When a Pca2_1 Hf0.5Zr0.5O2 (011) slab in vacuum (6 cation layers) (polar axis c, Hf and Zr in alternate planes, with 1 × (F⁻ added on the positive face and O replaced by F on the negative face) per 37 Å² cell) is calculated with r²SCAN+rVV10 (remark: not checked against measurements), the normalised mid-film polar displacement δ/δ_bulk along the bulk displacement direction is 107 %, the magnitude of the in-plane cation–anion polar displacement at the film center is 0.222 Å and the relative cation–anion displacement at the centre of the film (positive for cations shifted towards the positive surface) is 0.218 Å.
When a Pca2_1 ZrO2 (011) slab in vacuum (8 cation layers) (polar axis c, with 3 NH3 taken up on each face per 38 Å² cell) is calculated with r²SCAN+rVV10 (remark: not checked against measurements; it may have no barrier to the lower form; only metastable), the normalised mid-film polar displacement δ/δ_bulk along the bulk displacement direction is 65 %, the magnitude of the in-plane cation–anion polar displacement at the film center is 0.201 Å and the relative cation–anion displacement at the centre of the film (positive for cations shifted towards the positive surface) is 0.066 Å.
We ran r²SCAN+rVV10 on a Pca2_1 HfO2 (010) slab in vacuum (6 cation layers) (polar axis c, at +3% biaxial strain, bare) (remark: not checked against measurements; it may have no barrier to the lower form; only metastable) and found that its normalised mid-film polar displacement δ/δ_bulk along the bulk displacement direction is 122 %, its magnitude of the in-plane cation–anion polar displacement at the film center is 0.308 Å and its unsigned cation–anion polar displacement along the film normal at mid-thickness is 0.000 Å.